Simulation summary

[HSE06 on r2SCAN+rVV10 geometries] slab model of the monoclinic ZrO2 (-101) surface (P21/c, free-standing, 8 cation layers), NH groups replacing surface oxygen one for one, 3 per 35 Å² on each face (remark: this method missed its lab check; sensitive to the arrangement of H; the k-mesh can miss a band edge): IE from the bulk valence band edge (two-face mean) = 6.11 eV
[one-shot HSE06 on r2SCAN+rVV10 orbitals and geometries] free-standing (101) slab of tetragonal (P42/nmc) HfO2 with 5 cation layers, ε_∥ = +1.5% (biaxial), both faces clean, (hkl) in the 3.6 × 3.6 × 5.2 Å setting (remark: this method missed its lab check; it may have no barrier to the lower form; only metastable; the k-mesh can miss a band edge): IE from the bulk valence band edge (two-face mean) = 8.41 eV
[one-shot HSE06 on r2SCAN+rVV10 orbitals and geometries] free-standing (100) slab of tetragonal (P42/nmc) Hf0.5Zr0.5O2 with 8 cation layers, top and bottom each with 3 replacement(s) of one O by 2 F per 37 Å² cell, alternating atomic layers of Hf and Zr, (hkl) in the 3.6 × 3.6 × 5.2 Å setting (remark: this method missed its lab check; it may have no barrier to the lower form; only metastable; the k-mesh can miss a band edge): ionisation potential from the bulk valence band maximum at the higher-vacuum-level face = 10.65 eV, ionization energy (IE) from the bulk VBM to the lower of the two faces' vacuum levels = 10.00 eV
[one-shot HSE06 on r2SCAN+rVV10 orbitals and geometries] a free-standing (01-11) film of 3 cation layers cut from hexagonal (P-3m1) La2O3, indexed on a 3.9 × 3.9 × 6.1 Å cell, bare (remark: this method missed its lab check; the k-mesh can miss a band edge): IE from the bulk valence band edge (two-face mean) = 5.72 eV
[r2SCAN+rVV10] substrate-free TiO2 film (tetragonal rutile, P42/mnm) with (110) orientation and 4 layers of cations, (2×1) surface cell of 38 Å², 2 HF adsorbed per side (remark: not checked against measurements; sensitive to the arrangement of H; the k-mesh can miss a band edge): energy from the valence band maximum to the vacuum level (average of both surfaces) = 7.37 eV, electron affinity referenced to the mean vacuum level of the two surfaces = 4.98 eV, calculated VBM–CBM gap (counting any surface states) = 2.39 eV
[r2SCAN+rVV10] free-standing α-PbO2-type (Pbcn) GeO2(100) slab with 6 cation layers, Miller indices referred to a 4.3 × 5.3 × 4.8 Å cell, clean surface (remark: not checked against measurements; the k-mesh can miss a band edge): energy from the valence band maximum to the vacuum level (average of both surfaces) = 8.79 eV, electron affinity referenced to the mean vacuum level of the two surfaces = 6.37 eV, calculated VBM–CBM gap (counting any surface states) = 2.42 eV
[r2SCAN+rVV10] free-standing (101) slab of tetragonal (P42/nmc) Hf0.5Zr0.5O2 with 6 cation layers, indexed on a 3.6 × 3.6 × 5.2 Å cell, Hf and Zr in alternate planes, bare, doped with 1 Si for Hf per 45 Å² cell, dopants in the outermost cation layer (remark: not checked against measurements; the doped film is only metastable; the k-mesh can miss a band edge): ionization energy (IE) on the side nearer the dopant atoms = 7.45 eV, energy from the valence band maximum to the vacuum level at the far face = 6.59 eV, electron affinity (EA) at the face closest to the dopants = 3.68 eV, surface electron affinity on the side of the slab furthest from the dopant atoms = 2.82 eV, calculated VBM–CBM gap (counting any surface states) = 3.77 eV
[one-shot HSE06 on r2SCAN+rVV10 orbitals and geometries] free-standing (101) slab of tetragonal (P42/nmc) HfO2 with 6 cation layers, indexed on a 3.6 × 3.6 × 5.2 Å cell, bare, doped with 1 Si for Hf per 45 Å² cell, dopants in the second cation layer (remark: not checked against measurements; the k-mesh can miss a band edge): ionization energy (IE) on the side nearer the dopant atoms = 8.09 eV, energy from the valence band maximum to the vacuum level at the far face = 7.91 eV, electron affinity (EA) at the face closest to the dopants = 2.21 eV, surface electron affinity on the side of the slab furthest from the dopant atoms = 2.03 eV, calculated VBM–CBM gap (counting any surface states) = 5.87 eV
[one-shot HSE06 on r2SCAN+rVV10 orbitals and geometries] substrate-free SnO2 film (tetragonal rutile, P42/mnm) with (101) orientation and 6 layers of cations, uncapped, lattice free to relax in plane, pre-relaxation areas (remark: this method missed its lab check; the k-mesh can miss a band edge): IE from the bulk valence band edge (two-face mean) = 8.69 eV
[r2SCAN+rVV10] free-standing (001) slab of polar orthorhombic (Pca21) Hf0.5Zr0.5O2 with 6 cation layers, polar axis c, Hf and Zr in alternate planes, 1×2 cell, with 2 × (OH⁻ added on the positive face and H⁺ added on the negative face), doped with 1 La for Hf and 1 interstitial H per 53 Å² cell, dopants in the outermost cation layer at the polarization's negative face (remark: not checked against measurements; sensitive to the arrangement of H; the k-mesh can miss a band edge): ionization potential (IP) on the positive-polarization side = 6.83 eV, IP (P⁻ surface) = 5.37 eV, electron affinity of the positive polar surface = 2.63 eV, electron affinity (EA) on the face with negative polarisation charge = 1.17 eV, calculated VBM–CBM gap (counting any surface states) = 4.20 eV